Calculated properties

Ba3ZnPtO6 (R-3c) by DFT (r2SCAN) (remark: without LO-TO splitting) → top zone-centre optical mode 597 cm^-1
Mn₃Co₄Al (#139) by DFT (r2SCAN) (remark: without LO-TO splitting) → top zone-centre optical mode 355 cm^-1
Fe₃TeO₈ (#3) by r²SCAN+U (remark: without LO-TO splitting) → top zone-centre optical mode 732 cm^-1
Ag₂HgSnTe₂S₂ (#42) by r²SCAN+rVV10 (remark: has imaginary modes; without LO-TO splitting) → top zone-centre optical mode 300 cm^-1
RbFeCr₂O₈ (#62) by r²SCAN+U (remark: without LO-TO splitting) → top zone-centre optical mode 1059 cm^-1
Mg₂VO₃ (#164) by PBEsol+U (remark: without LO-TO splitting) → top zone-centre optical mode 630 cm^-1
Ba₃YFe₂O₉ (#156) by r²SCAN+U (remark: without LO-TO splitting) → top zone-centre optical mode 771 cm^-1
Sr₂BN₂I (#11) by DFT (r2SCAN) (remark: without LO-TO splitting) → top zone-centre optical mode 1751 cm^-1
SrPtSb (P-6m2) by r²SCAN+rVV10 (remark: without LO-TO splitting) → top zone-centre optical mode 192 cm^-1
AgRuF5 (C2/c) by DFT (r2SCAN) (remark: has imaginary modes; without LO-TO splitting) → top zone-centre optical mode 629 cm^-1
IrTa(PO₄)₃ (#1) by DFT (r2SCAN) (remark: without LO-TO splitting) → top zone-centre optical mode 1223 cm^-1
PdAlCr₄S₈ (#119) by DFT (r2SCAN) (remark: without LO-TO splitting) → top zone-centre optical mode 417 cm^-1
K₂NaAlAs₂ (#72) by r²SCAN+rVV10 (remark: without LO-TO splitting) → top zone-centre optical mode 335 cm^-1
CsCl-type SrTe by r²SCAN+rVV10 (remark: without LO-TO splitting) → top zone-centre optical mode 81 cm^-1
Ca₂NiTiO₆ (#148) by r²SCAN+U (remark: without LO-TO splitting) → top zone-centre optical mode 792 cm^-1
matlockite-type CaHCl by DFT (r2SCAN) (remark: without LO-TO splitting) → top zone-centre optical mode 1048 cm^-1